Calculated properties

| Compound | Symmetry | Method | σ_abs/V for a small spherical nanoparticle in water at λ = 400–700 nm [μm²/μm³] | σ_abs/V for a small spherical nanoparticle in water at λ = 700–1350 nm [μm²/μm³] |
|---|---|---|---|---|
| LaBa3B24 | P4/mmm | DFT-r2SCAN | 5.9 | 8.0 |
| Y6CP2Se3 | C2/m | DFT-r2SCAN | 9.0 | 18 |
| SnAgMg4 | C2/c | DFT-r2SCAN | 9.4 | 2.7 |
| Ga3Au2Ba | C2/m | DFT-r2SCAN | 18 | 4.3 |
| Ru3NiP4 | Pm | DFT-r2SCAN | 10 | 4.2 |
| Ir4CaAs12 | Im-3 | DFT-r2SCAN | 4.8 | 2.7 |
| Mg2Ni3Ge | P63/mmc | DFT-r2SCAN | 19 | 4.8 |
| YPdBi | P63mc | DFT-r2SCAN | 10 | 3.5 |